Simulation summary

[HSE06] La8Ga7SbO24 (space group P-1): HSE06-calculated position of the strongest infrared absorption line = 226 cm^-1, band strength A of the most intense infrared absorption with the HSE06 hybrid functional = 3425 km/mol per formula unit, volume-normalized sum of all IR mode intensities calculated with HSE06 = 77.59 km/mol per Å³, HSE06 IR intensity ratio I_max/ΣI = 9 %, highest Γ-point phonon frequency without LO–TO splitting (HSE06) = 673 cm^-1